DFT results

Crystal, Symmetry, Case, Method, Longest Ge bond length in the first coordination shell [Å]
germanium diselenide, Fdd2, +0.75% (001) biaxial strain, DFT-PBE, 2.409